Ge2Sb (Cmcm, no. 63)
functional: r2SCAN
net magnetic moment μ: 0.00 μB per atom

TaNbS6 (P-1, no. 2)
functional: r2SCAN+rVV10
net magnetic moment μ: 0.00 μB per atom

Sc3ZnC (Pm-3m)
functional: r2SCAN
enthalpy of formation: -0.52 eV/atom

La5N4H (C2/m, no. 12)
functional: r2SCAN
shear modulus μ: 56 GPa
E-modulus: 140 GPa